formula  space group  case  theory  remark  result
ZrI2  P-3m1  -  OFR2  -  average DOS within approximately ±0.2 eV of the Fermi level 0.607 states/eV per atom; mean Fermi velocity ⟨v_F⟩ 3.143 10⁵ m/s
H4CrO2I2  Pmna  at 2.5 GPa  HSE06  -  calculated energy band gap 2.69 eV
Lu4ZrSn3O14  R-3m  -  r2SCAN  -  formation enthalpy -3.06 eV per atom
La2AgSi2  C2/m  -  PBEsol  -  formation enthalpy -0.65 eV per atom
BaRhSeO6  P312  on the lattice of BaRhTeO6  PBEsol  -  spin polarization ratio near the Fermi energy -69.24 %; largest local spin magnetic moment μ_spin 0.528 μB
Ge4SeS3  Cm  -  r²SCAN+rVV10  -  lattice parameter a 9.097 Å; unit-cell edge length b 7.026 Å; c-axis length 7.594 Å; mass density 3.977 g/cm³; mean nearest-neighbour (NN) spacing 2.430 Å
beta-KrF2  P42/mnm  -  PET-OMat-S+D3(BJ) (machine-learned potential)  doubtful: it relaxed to a cell whose proportions differ from the given one's by over 8%; without LO-TO splitting  highest phonon wavenumber at q = 0 (without LO–TO splitting) 553 cm⁻¹
CdSc2SnO6  R3  -  MS-B86bl  doubtful: it includes the strain energy of another functional's geometry  formation enthalpy -2.36 eV per atom
Fe6GaGe2  P-62m  -  PBEsol  without LO-TO splitting  highest phonon wavenumber at q = 0 (without LO–TO splitting) 306 cm⁻¹
CoNiCu3  Cm  +5.4% shear strain between [001] and [010]  r2SCAN  -  net magnetization 0.48 μB/atom
MgV4Co5  P4/mmm  -  SevenNet-0 (machine-learned potential)  -  G_VRH 30.85 GPa; polycrystalline Young's modulus (Hill) 87.20 GPa; elastic constant C11 177.1 GPa; elastic constant C12 157.3 GPa; elastic constant C13 160.1 GPa; elastic constant C33 210.7 GPa
MnIrO4  P2/m  -  HSE06+D3(BJ)  doubtful  largest local spin magnetic moment μ_spin 3.259 μB
ScPO4  P6222  -  PBEsol  doubtful  m_h* (harmonic average over directions) 2.456 m0
Ru6PtNi2  P-3m1  at 3 GPa  PET-OMat-S (machine-learned potential)  -  V/N 13.3 Å³/atom
NiAg2Cu5  Pmmm  -  LDA  -  average DOS within approximately ±0.2 eV of the Fermi level 0.361 states/eV per atom
Be2Mg3Se2Te3  R3m  on the lattice of Be2Cd3Se2Te3  MGGAC  -  m_h* (harmonic average over directions) 0.592 m0
La2SnBr2  R-3m  -  TPSS  -  calculated energy band gap 0.21 eV
Zr4PbSiN2  P2/m  on the lattice of Ti4PbSiN2  rev-vdW-DF2  -  average DOS within approximately ±0.2 eV of the Fermi level 0.355 states/eV per atom
KLuO2  P63/mmc  at 10 GPa  LDA  -  V/N 13.3 Å³/atom
rhombohedral BiAlO3  -  +1% biaxial strain in the (10-10) plane  GW (G₀W₀@HSE06)  doubtful: the step to a band edge, which was taken from another method's bands, may not hold here  calculated energy band gap 4.35 eV
CoZrNi2Si4  Pmm2  on the lattice of CoPtNi2Si4  r2SCAN  -  average DOS within approximately ±0.2 eV of the Fermi level 0.458 states/eV per atom
USSe  Pnma  +1.5% uniaxial strain along [100]  MVS  doubtful: the cells may be in different spin or electronic states, so their differences needn't come from the stated change  largest local spin magnetic moment μ_spin 2.048 μB
FeAg2Cu3Sn6  P3m1  -  rSCAN  -  net magnetization 0.21 μB/atom
Sr2Zn3Ga4Pb  P-4m2  +0.8% uniaxial strain along [110]  r2SCAN  -  V/N 22.0 Å³/atom